Computed values

When tetragonal MgNi₅Sn (#123) is calculated with PBEsol+SOC, the electronic density of states near the Fermi level (within about 0.2 eV) is 1.242 states/eV per atom.
We ran r2SCAN on monoclinic MgWO₄ ([010] axis strained uniaxially by -1.5%) and found that its electron band mass is 2.64 m0.
When Hf4Si2AsS (P-6m2) is calculated with PBEsol, the R at 589 nm is 46.67 %, the RI at 193 nm is 1.578 and the k (193 nm) is 2.290.
When hexagonal TiFeGe (#194) is calculated with r2SCAN, the electronic density of states near the Fermi level (within about 0.2 eV) is 0.801 states/eV per atom.
We ran HSE06 on LaCoZn6 (P4/mmm) (remark: not the ground state; doubtful) and found that its net magnetization is 0.26 μB per atom.
When Co (P4132) is calculated with r2SCAN, the electronic density of states near the Fermi level (within about 0.4 eV) is 0.907 states/eV per atom, the spin polarisation in the vicinity of the Fermi level is -71.79 % and the largest local magnetic moment (spin contribution) is 1.946 μ_B. In the lab, Co (phase not stated) shows an ordered moment of 1.71 μB (for Co, spin moment, 3d plus 4s, neutron diffraction).
We ran PBEsol on orthorhombic CoPt₂Al₂ (#44) and found that its electronic density of states near the Fermi level (within about 0.2 eV) is 0.651 states/eV per atom.
We ran HSE06 on monoclinic GeSnC (#13) (remark: doubtful: the cells may differ in a second way, such as a distortion that only some of them made, so their differences needn't come from the stated change) and found that its electronic density of states near the Fermi level (within about 0.4 eV) is 0.046 states/eV per atom.
We ran DD-r²SCANH on monoclinic C₁₆H₁₁BrO (#14) (under 2 GPa) and found that its calculated direct band gap is 3.455 eV.
When tetragonal Y₂Co₅As₂ (#123) is calculated with LDA (remark: without LO-TO splitting), the maximum zone-center phonon frequency (no LO-TO splitting) is 366 cm⁻¹.
We ran r2SCAN on hexagonal Sc₆ZnS₂ (#190) and found that its ρ is 3.866 g cm⁻³, its mean nearest-neighbour (NN) spacing is 2.755 Å, its a-axis lattice constant is 7.288 Å and its lattice constant c is 7.457 Å.
When orthorhombic Ag₅PO₄F₂ (#38) ([100] axis strained uniaxially by +1.5%) is calculated with HSE06, the volume per atom is 14.6 Å^3/atom.